Calculated properties

When the reaction Cu(N2H4)* + N2H4(g) → Cu(N2H4)2* at a top Cu atom (originally bonded to 3 Cl) on (110) facet of CuCl (1.60 nm^2 surface supercell) is calculated with HSE06-D3(BJ)//r²SCAN+rVV10 (remark: not checked against measurements; the whole slab distorted, so it may not be the real surface), the reaction energy of the ligand's uptake is -1.10 eV.
We ran transition-state theory on RPBE//r²SCAN+rVV10 on the etch step (*CH2)(*O)2SiF + CH3F(g) → (*CH2)(*O)SiF2 + *OCH3 (CH3F breaking the Si-O back bond; CH2 in place of one of the site's O neighbours) on SiO2(101) surface in the α-cristobalite phase with a silanol number of 4.9 OH/nm² (single silanols) (supercell cross-section 1.63 nm²) (remark: r2SCAN+rVV10 missed its lab check on barriers; a lower path may exist) and found that its log10 of the rate of crossing the barrier in s⁻¹ (from the gas at 1 Torr, per free site, 25 °C) is -60.3, its log10 of the rate of crossing the barrier in s⁻¹ (from the gas at 1 Torr, per free site, 250 °C) is -33.8 and its log10 of the rate of crossing the barrier in s⁻¹ (from the gas at 1 Torr, per free site, 600 °C) is -19.5.